r2SCAN ΔSCF on r2SCAN+rVV10 geometries run on hydroxylated wz-ZnO(0001) (5.6 μ-OH nm⁻²), Zn atom (in HOZn; bonded to O, and to 2 O of the surface) of the adsorbed product of the step O-ZnMe* + H2O → O-Zn(OH)* + CH4 (earlier: ZnMe2 binds at O-H and loses Me as CH4), adsorbed at an areal density of 0.92/nm² (remark: its lab check passed, but had no case like this; the slab has an unscreened polarization field; the slab's own field lowers the top's lines by roughly 0.2 eV against the substrate's; its calibration, in a metal, may not carry over; the product may have lower forms) finished: Zn 2p3/2 core-level binding energy (CLBE, from the surface's pre-adsorption vacuum level, aligned to one measured peak) = 1025.14 eV